Calculated properties

| Crystal | Case | Functional | Remark | Result |
|---|---|---|---|---|
| Si(001)-(2×1) surface terminated with hydrogen except at the reaction site | band of the wag of SiH2 bonded to two Si (mixed with the twist of SiH2 bonded to two Si; one mode per cell) at the reacting site after the step Si2H6(g) → Si2H5* + H* (at the two atoms of one dimer (bare Si and bare Si)), 2.4 nm² cell | rev-vdW-DF2 | not checked against measurements; the product may have lower forms | integrated IR absorption intensity per cell, polarised along the surface normal 40 km/mol |
| H-covered InP(001)-2×2 | reaction InCl(g) → InCl* (adsorption of a growth species), one H on each dimer, 1.39 nm² cell | r²SCAN+rVV10 | not checked against measurements | adsorption energy (negative if bound) -1.07 eV |
| the gas-phase dissociative electron attachment e⁻ + MoBr(CO)2 → Mo(CO)2⁻ + Br | - | PBE0-D3(BJ)//ωB97X-D3(BJ) | not checked against measurements; a ground state's spin is unsure | thermochemical threshold E_th(0 K) 2.47 eV |
| gas-phase dissociative electron attachment e⁻ + Cu(thd) → Cu + thd⁻ | thd: 2,2,6,6-tetramethyl-3,5-heptanedionato | PBE0-D3(BJ)//ωB97X-D3(BJ) | not checked against measurements | thermochemical threshold E_th(0 K) 0.50 eV |
| Y-substituted AlN in the layered hexagonal phase, kept flat, with Y at 16.7% cation-site occupancy | clamped to the wurtzite phase's (0001) plane at 0% biaxial strain, one quasi-random Al40Y8N48 cell | LDA | not checked against measurements | lattice parameter a 3.206 Å; cell parameter c 4.576 Å |
| gas-phase ligand exchange SiH2I2 + SiH2Cl2 → SiH2ClI + SiH2ClI | - | PBE0-D3(BJ)//ωB97X-D3(BJ) | not checked against measurements | ΔH‡ (298 K, singlet path, vs. separated reactants) 129.5 kJ mol⁻¹ |
| interstitial Sn inside the layer in free-standing monolayer 1T-SnSe2 | - | rev-vdW-DF2 | depends on the cell's size; a carrier spreads over the cell; the same atoms are lower as another defect; not checked against measurements | formation energy of the neutral defect relative to α-Sn 0.33 eV; neutral defect formation energy (Sn-rich) 0.33 eV; neutral defect formation energy (Se-rich) 1.14 eV |
| the reaction Ni(EtCp)* → Ni* + (EtCp)* on Al/Ni-terminated NiAl(110) | - | harmonic transition-state theory on rev-vdW-DF2 | this method missed its lab check on barriers | decadic logarithm of the forward rate coefficient in s⁻¹ at 200 °C -5.3; decadic logarithm of the forward rate coefficient in s⁻¹ at 300 °C -2.1; decadic logarithm of the forward rate coefficient in s⁻¹ at 400 °C 0.2; log10 of the site-normalized backward rate constant in s⁻¹ at unit coverages, 300 °C 10.4 |
| amorphous Si₃N₄ film surface with NH₂ and NH site densities of 4.3 and 4.3 nm⁻², respectively | reaction N-H* + MoCl5 → N-MoCl4* + HCl at a full inhibitor layer of hexafluoroacetylacetone (enol) (bound by Hhfac + NH2* → C5HO2F6* + NH3; 1.7 per nm²), less one molecule per cell,, 1.16 nm² cell | optB88-vdW//r²SCAN+rVV10 | not checked against measurements; its edge-sharing tetrahedra may be unusually reactive; one patch of a glass that a learned potential made; the slab has a lower form | transition-state energy referenced to the reactants at infinite separation -0.23 eV; transition-state energy relative to the adsorbed state 1.10 eV; inhibitor-induced shift in transition-state energy (inhibited minus uninhibited surface, each at its best site) 0.79 eV; reaction energy before product desorption, relative to the separated reactants -0.70 eV; reaction energy including product desorption, relative to the separated reactants -0.50 eV |
| gaseous FeI2(CO)2 | name: dicarbonyldiiodoiron | ωB97X-D3(BJ) | a ground state's spin is unsure | q_Hirshfeld(Fe) 0.17 e; Hirshfeld net atomic charge on each iodine -0.23 e; Hirshfeld charge per carbonyl ligand 0.14 e; Hirshfeld spin population on the Fe atom 3.49; Hirshfeld ρ_s per I atom 0.22; Hirshfeld spin per CO 0.04 |
| aqueous cleavage of the Si-O bond of SiF2-O in the ring SiF2O(SiH2O)4 (a cluster model of SiO2) by F⁻ | 3 further explicit waters, etchant at 1 mol/L, associative path | ωB97M-V/SMD//B3LYP-D4 | this method missed its lab check | Gibbs free energy of activation ΔG‡ at 25 °C for the greatest climb from the reactants or any previously reached minimum 47.8 kJ mol⁻¹; log10(k_Eyring/s⁻¹) per bond at 25 °C with 1 mol/L etchant 4.4; Eyring log(k_2/M⁻¹ s⁻¹) per bond at 25 °C and infinite dilution 7.2 |
| SnS-structured monolayer SnSe | at +4% strain along the zigzag axis with the other axis held, relaxed from a polar start | r2SCAN | not checked against measurements | VBM relative to the vacuum level above -4.977 eV; conduction band minimum relative to the top vacuum level -3.341 eV |
| gaseous RuF6 | - | r²SCAN-D4//PBE0-D3(BJ) | - | E(BS singlet) − E(triplet) 30.2 kJ mol⁻¹ |
| dissociation of adsorbed CH₃C(CH)O into adsorbed CH₃C(C)O and H on Ru(101̄5) | - | r²SCAN+rVV10//rev-vdW-DF2 | not checked against measurements | reaction energy for separately adsorbed reactants and products -0.91 eV |
| a single Co adatom on bare GaN(10-10) | - | r²SCAN+rVV10 | this method missed its lab check on metal adatoms; functionals disagree on its spin | E_ad, free-atom reference (negative for exothermic adsorption) -2.801 eV |
| fluorinated m-HfO₂(1̄11) with 18.3 F/nm² | reaction Hf* + 4 F* + 3 CH3COOH(g) → Hf vacancy + HfF(CH3COO)3(g) + 3 HF(g) at a top Hf atom (originally bonded to already come out onto the surface, 6.3 Å from its site, and has 6 F), in a rebuilt form of the surface, 1.31 nm² cell | rev-vdW-DF2//r²SCAN+rVV10 | r2SCAN+rVV10 missed its lab check on which materials etch; the surface has many rebuilt forms, and lower ones may exist; the surface is metastable, as it has a lower form | overall reaction energy, normalized per atom removed 2.57 eV |